Simulation summary

## rhodium (Rh) in Fm-3m, Zn randomly substituted for Rh, 12.0 defects per 100 lattice sites
PBEsol results
minimum Zn–Zn nearest-neighbor distance: 2.65 Å
smallest separation between any zinc atom and its nearest rhodium neighbour: 2.64 Å
minimum Rh–Rh nearest-neighbor distance: 2.62 Å